* Pd$_5$Ca$_2$Si$_3$ (Ibam, #72): r²SCAN imaginary part of the interband dielectric function at 3 eV 5.9, imaginary part of the interband dielectric function at 5 eV 5.5
* Ir$_4$ZrCa (F$\bar{4}$3m, #216): r²SCAN imaginary part of the interband dielectric function at 0.5 eV 109, imaginary part of the interband dielectric function at 0.75 eV 79, imaginary part of the interband dielectric function at 1 eV 74, imaginary part of the interband dielectric function at 1.25 eV 49, imaginary part of the interband dielectric function at 1.5 eV 44, imaginary part of the interband dielectric function at 2 eV 48
* InCu$_4$P$_{10}$ (R3m, #160): r²SCAN imaginary part of the interband dielectric function at 0.5 eV 13, imaginary part of the interband dielectric function at 0.75 eV 5.1, imaginary part of the interband dielectric function at 1 eV 2.5, imaginary part of the interband dielectric function at 1.25 eV 1.9, imaginary part of the interband dielectric function at 1.5 eV 2.6, imaginary part of the interband dielectric function at 2 eV 5.3
* AgTe$_2$O$_6$ (P$\bar{3}$1m, #162): r²SCAN imaginary part of the interband dielectric function at 0.5 eV 0.00, imaginary part of the interband dielectric function at 0.75 eV 0.01, imaginary part of the interband dielectric function at 1 eV 0.51, imaginary part of the interband dielectric function at 1.25 eV 0.53, imaginary part of the interband dielectric function at 1.5 eV 0.19, imaginary part of the interband dielectric function at 2 eV 1.6
* AuHf$_4$GeN$_2$ (P$\bar{6}$m2, #187): r²SCAN imaginary part of the interband dielectric function at 3 eV 10, imaginary part of the interband dielectric function at 5 eV 6.1
* MgBi$_3$Ba$_4$O$_{12}$ (Im$\bar{3}$m, #229): r²SCAN imaginary part of the interband dielectric function at 3 eV 2.2, imaginary part of the interband dielectric function at 5 eV 1.9
* FeMn$_2$B$_2$ (Cmmm, #65): r²SCAN imaginary part of the interband dielectric function at 0.5 eV 54, imaginary part of the interband dielectric function at 0.75 eV 49, imaginary part of the interband dielectric function at 1 eV 44, imaginary part of the interband dielectric function at 1.25 eV 39, imaginary part of the interband dielectric function at 1.5 eV 32, imaginary part of the interband dielectric function at 2 eV 20
* ZnAu$_3$Mg$_2$ (P4/mmm, #123): r²SCAN imaginary part of the interband dielectric function at 3 eV 3.4, imaginary part of the interband dielectric function at 5 eV 3.0
* Pt$_2$Rh$_3$V (Cmmm, #65): r²SCAN imaginary part of the interband dielectric function at 0.5 eV 182, imaginary part of the interband dielectric function at 0.75 eV 105, imaginary part of the interband dielectric function at 1 eV 79, imaginary part of the interband dielectric function at 1.25 eV 67, imaginary part of the interband dielectric function at 1.5 eV 61, imaginary part of the interband dielectric function at 2 eV 36
* GaAgMg (P$\bar{6}$m2, #187): r²SCAN imaginary part of the interband dielectric function at 0.5 eV 56, imaginary part of the interband dielectric function at 0.75 eV 46, imaginary part of the interband dielectric function at 1 eV 27, imaginary part of the interband dielectric function at 1.25 eV 14, imaginary part of the interband dielectric function at 1.5 eV 16, imaginary part of the interband dielectric function at 2 eV 33
* Zr5Ru4Pd (P4/mmm): r²SCAN imaginary part of the interband dielectric function at 0.5 eV 67, imaginary part of the interband dielectric function at 0.75 eV 43, imaginary part of the interband dielectric function at 1 eV 44, imaginary part of the interband dielectric function at 1.25 eV 29, imaginary part of the interband dielectric function at 1.5 eV 22, imaginary part of the interband dielectric function at 2 eV 19
* Zn$_2$Au$_3$Ca (Cmcm, #63): r²SCAN imaginary part of the interband dielectric function at 0.5 eV 82, imaginary part of the interband dielectric function at 0.75 eV 43, imaginary part of the interband dielectric function at 1 eV 30, imaginary part of the interband dielectric function at 1.25 eV 33, imaginary part of the interband dielectric function at 1.5 eV 30, imaginary part of the interband dielectric function at 2 eV 17
* Fe$_2$NbTi (P4/mmm, #123): r²SCAN imaginary part of the interband dielectric function at 0.5 eV 40, imaginary part of the interband dielectric function at 0.75 eV 27, imaginary part of the interband dielectric function at 1 eV 29, imaginary part of the interband dielectric function at 1.25 eV 33, imaginary part of the interband dielectric function at 1.5 eV 29, imaginary part of the interband dielectric function at 2 eV 21
* In$_5$PtY (P4/mmm, #123): r²SCAN imaginary part of the interband dielectric function at 3 eV 16, imaginary part of the interband dielectric function at 5 eV 5.7
* Au$_{10}$MgSr (Pmmm, #47): r²SCAN imaginary part of the interband dielectric function at 3 eV 7.6, imaginary part of the interband dielectric function at 5 eV 4.4
* Au$_2$Pd$_8$Se (Imm2, #44): r²SCAN imaginary part of the interband dielectric function at 0.5 eV 101, imaginary part of the interband dielectric function at 0.75 eV 74, imaginary part of the interband dielectric function at 1 eV 49, imaginary part of the interband dielectric function at 1.25 eV 35, imaginary part of the interband dielectric function at 1.5 eV 29, imaginary part of the interband dielectric function at 2 eV 18